{"compound": "orthorhombic LaHf2N4", "space_group": "Pnma, no. 62", "method": "r2SCAN meta-GGA", "remark": "the magnetic order is undecided", "net magnetization [μB per atom]": 0.1}
{"compound": "K3Au4Te4", "space_group": "Pbam", "method": "r2SCAN meta-GGA", "net magnetization [μB per atom]": 0.0}
{"compound": "orthorhombic Ra3Ge2Si2Se", "space_group": "Pnma, no. 62", "method": "r²SCAN+rVV10", "net magnetization [μB per atom]": 0.0}
{"compound": "hexagonal La3AgSnS7", "space_group": "P63, no. 173", "method": "r2SCAN meta-GGA", "net magnetization [μB per atom]": 0.0}
{"compound": "rhombohedral SrBiMgSbO6", "space_group": "R3, no. 146", "method": "r²SCAN+rVV10", "net magnetization [μB per atom]": 0.0}
{"compound": "tetragonal Ca2Ni14B", "space_group": "P42/mnm, no. 136", "method": "r2SCAN meta-GGA", "net magnetization [μB per atom]": 0.4}
{"compound": "tetragonal Ca4LaPd15", "space_group": "P4/mmm, no. 123", "method": "r2SCAN meta-GGA", "net magnetization [μB per atom]": 0.0}
{"compound": "Ba3Al2As4", "space_group": "Pnma", "method": "r²SCAN+rVV10", "net magnetization [μB per atom]": 0.0}